First-principles data

[r2SCAN meta-GGA] Ca2MgAu2 (C2/m, No. 12): mean Bader basin volume (Ca) = 15.6 Å³, mean Bader basin volume (Mg) = 8.3 Å³, mean Bader basin volume (Au) = 42.1 Å³